compound; symmetry; theory; computed band gap [eV]
Cu2Ga4H6N2Se7; Imm2; HSE; 0.10
C41Si39; Cm; HSE; 2.84
Ca6O8Ru; Fm-3m; r²SCAN; 0.49
SnAs3; R-3m; r²SCAN; 0.00
AlPt4Sc; I4/mmm; r²SCAN; 0.00
InBrF2; Cc; G0W0 with spin-orbit coupling; 4.19
CuLiMg2Te3; Cmcm; r²SCAN; 2.32
Co2RuTa; P4/mmm; r²SCAN; 0.00